When defect chalcopyrite Al$_{2}$HgSe$_{4}$ (I$\bar{4}$, tetragonal) (at 2 GPa) is calculated with optB88-vdW, the hole effective mass (harmonic mean over directions) is 0.337 m0.